DFT results

Crystal & Symmetry & Method & Remark & Result \\
\hline
Zn2Sn2S3Se & Cm & SevenNet-l3i5 (machine-learned potential) & doubtful: it relaxed to a cell whose proportions differ from the given one's by over 8% & isotropic shear modulus μ (Hill approximation) 6.37 GPa; modulus of elasticity (Hill average) 16.71 GPa; Voigt-Reuss-Hill Poisson ratio ν$_{VRH}$ 0.311; polycrystalline longitudinal sound velocity 2.387 km s⁻¹; shear sound speed (polycrystalline) 1.250 km s⁻¹; Debye temperature from elastic constants 137.7 K \\
Mg2Pt4Pd2B & I4/mmm & DFT-r2SCAN & - & mean atomic volume 14.6 Å3/atom \\